{"formula": "Fe3WSb4 (iron tungsten antimonide)", "sg": "P2/m", "xc": "MACE-MPA-0 (machine-learned potential)", "VRH shear modulus G [GPa]": 48.00, "E_VRH [GPa]": 124.8}
{"formula": "B4N3P", "sg": "Cm", "case": "+3.6% shear strain between [010] and [100]", "xc": "DFT (r2SCAN)", "remark": "doubtful", "electron effective mass m* [m₀]": 0.54}
{"formula": "rhombohedral barium titanium oxide", "case": "(0001)-plane biaxial strain: -1%", "lab value": "unstrained BaTiO3 (trigonal, R3m): static permittivity 500 (173 to 203 K, approximate, below 1e8 Hz)", "xc": "DFT (PBE)", "static ε_r": 34}
{"formula": "cubic cesium lead tribromide", "case": "+3% [110]/[001] shear strain", "xc": "CHGNet 0.3.0+D3(BJ) (machine-learned potential)", "lowest zone-center optical phonon frequency (negative if imaginary) [cm-1]": -26.56}
{"formula": "intermetallic Ru3RhCo2Al6", "sg": "Cm", "case": "(001) plane strained biaxially by -3.6%, remaining dimensions unchanged", "xc": "DFT (PBEsol)", "mean nearest-neighbour distance [Å]": 2.429, "shortest Co nearest-neighbour distance [Å]": 2.431, "maximum first-shell Co–neighbour separation r_max [Å]": 2.499}
{"formula": "zirconium tetraiodide", "sg": "C2/c", "case": "(001)-plane biaxial strain: -1.5%", "xc": "PBE+D3(BJ)", "energy difference ΔE with respect to the unstrained lattice [meV per atom]": 1.397, "avg. in-plane stress (+ = tension) [GPa]": -0.390}
{"formula": "LaSb2As3", "sg": "P-6m2", "case": "(10-10)-plane biaxial strain: +1.5%", "xc": "DFT (LDA)", "energy difference ΔE with respect to the unstrained lattice [meV per atom]": 3.561, "avg. in-plane stress (+ = tension) [GPa]": 1.584}
{"formula": "intermetallic FeCo6Pt7", "sg": "P4/mmm", "case": "at p = 5 GPa", "xc": "DFT (PBE)", "a [Å]": 2.682, "cell length c [Å]": 25.91, "D_calc [g/cm^3]": 15.81, "mean nearest-neighbour distance [Å]": 2.648, "shortest Pt nearest-neighbour distance [Å]": 2.644, "maximum first-shell Pt–neighbour separation r_max [Å]": 2.682}
{"formula": "intermetallic CuCo2Ni", "sg": "Pmm2", "case": "+3.38% [100]/[001] shear strain", "xc": "DFT (PBEsol)", "N(E) within ~0.2 eV of E_F [states/eV per atom]": 1.097, "Fermi velocity averaged over the Fermi surface [10⁵ m/s]": 2.527, "near-E_F spin polarization [%]": -70.93, "max. atomic spin moment m_s [μB]": 1.676}
{"formula": "FeSi-type ruthenium monosilicide", "sg": "P2_13", "xc": "PET-OMat-S (machine-learned potential)", "average volume per atom [A^3/atom]": 13}
{"formula": "CuZnH4", "sg": "Cmmm", "xc": "DFT (PBE)", "enthalpy of formation [eV per atom]": 0.3}
{"formula": "Cd2STe", "sg": "P-4m2", "case": "(110)-plane biaxial strain: +1.5%", "xc": "DFT (PBE)", "average volume per atom [A^3/atom]": 31}